{"compound": "CdZnSSe", "space_group": "I212121", "method": "PBE0", "remark": "doubtful: it includes the strain energy of another functional's geometry", "formation energy referenced to the P-4m2 phases of Cd2SSe and Zn2SSe [meV/atom]": 5.623}